Calculations on the (110) surface of AuCu2Zn (Pmmm) (17.4 Å film) with PET-OMat-S (machine-learned potential) yield a surface energy per unit area of 0.99 J m⁻².

With LDA, we obtain for the (100) surface plane of CsTlCu2Cl4 (I222) (18.4 Å film) (remark: doubtful: it includes the strain energy of another functional's geometry) a surface energy per unit area of 0.20 J m⁻².

Calculations on the (111) surface plane of Ca6Mg2N (Fm-3m) (11.8 Å film) with WC (remark: doubtful: it includes the strain energy of another functional's geometry) yield a surface energy per unit area of 0.57 J m⁻².

With GGA-PBEsol, we obtain for the (11-20) surface plane of MgTi3O6 (R-3) (5.2 Å film) a surface energy per unit area of 1.30 J m⁻².